Calculated properties

Task: estimate the hybrid DFT (HSE06) result for Hg2WTe2O8 (P-1).
Answer: electronic contribution to the dielectric constant 3.55, lowest optical phonon frequency at Γ 20 cm-1 and top of the phonon spectrum at Γ with the LO–TO correction applied 987 cm-1